As8 Ga7 In1 (F-43m, #216); r2SCAN meta-GGA; temperature coefficient of the conduction band edge at room temperature (fixed lattice) -0.08 meV/K; zero-point renormalization of the conduction band minimum at fixed lattice parameters -11 meV; CBM renormalization at room temperature without thermal expansion -29 meV
Ba1 P10 Si7 (P1, #1); r2SCAN meta-GGA; valence band edge slope dE_v/dT at room temperature with fixed lattice parameters 0.23 meV/K; ZPR_v at fixed lattice constants 48 meV; VB edge energy shift ΔEv at room temperature excluding lattice expansion 94 meV
Ru1 S1 Sb1 (P21/c, #14); r2SCAN meta-GGA; temperature coefficient of the conduction band edge at room temperature (fixed lattice) -0.24 meV/K; zero-point renormalization of the conduction band minimum at fixed lattice parameters -53 meV; CBM renormalization at room temperature without thermal expansion -97 meV
Rb4AuICl2 (P2/m); r2SCAN meta-GGA; valence band edge slope dE_v/dT at room temperature with fixed lattice parameters 1.21 meV/K; ZPR_v at fixed lattice constants 151 meV; VB edge energy shift ΔEv at room temperature excluding lattice expansion 446 meV